crystal, symmetry, theory, calculated E_g (direct) [eV]
HfGeO4, I41/a, DFT (LDA), 3.989